## orthorhombic titanium tetrafluoride (TiF4) in Fdd2, orthorhombic
DFT-r2SCAN results
lowest optical-branch frequency at the BZ center (negative for an imaginary mode): 66.16 cm^-1
mean electronic dielectric constant ε∞: 2.517
zero-frequency electronic refractive index (directional average): 1.586

## orthorhombic K2PtSe2 in Cmc21, orthorhombic, on the lattice of K2PtS2
DFT-r2SCAN results
lowest optical-branch frequency at the BZ center (negative for an imaginary mode): 20.62 cm^-1
mean electronic dielectric constant ε∞: 5.521
zero-frequency electronic refractive index (directional average): 2.350

## orthorhombic AgHSe in Aem2, orthorhombic, +3% biaxial strain in the (100) plane
r²SCAN+D3(BJ) results
maximum distance from H to its first-shell neighbors: 1.471 Å
strain along the (100) plane normal: -2.960 %

## rhombohedral SrClBr in R-3m, rhombohedral, -1% biaxial strain in the (11-20) plane
HSE06+BSE results
BSE refractive index at 589 nm: 1.918